DFT results

An O atom (bonded to 3 In and 1 Ga; 2.51 Å from the defect) at an O vacancy holding one H (charge +1; as H on metal; the missing O was bonded to 2 In, 1 Ga and 1 Zn; nearest metals Ga at 1.8 Å, Zn at 2.1 Å, In at 2.2 Å, In at 2.5 Å and In at 3.4 Å) in a-In–Ga–Zn–O with cation ratio In:Ga:Zn = 3:2:1 was studied in DFT-r2SCAN (remark: such values missed their lab check; a learned potential made the glass), where its nuclear quadrupole coupling constant C_Q of ¹⁷O equals 2.66 MHz and its electric field gradient asymmetry parameter equals 0.89.

A Ga atom (neighbours O at 1.81, 1.86, 1.92 and 1.97 Å; nearest metal Ga at 2.85 Å; 3.72 Å from the defect) at an O vacancy (charge +2; the missing O was bonded to 2 In and 1 Ga; nearest metals Ga at 2.0 Å, In at 2.3 Å, In at 2.5 Å, Ga at 2.7 Å and In at 3.0 Å) in amorphous In-Ga oxide (In:Ga = 2:1) was studied in LAK on r²SCAN geometries (remark: such values missed their lab check; a learned potential made the glass), where its NQCC C_Q for Ga-71 equals -25.9 MHz and its electric field gradient asymmetry parameter equals 0.79.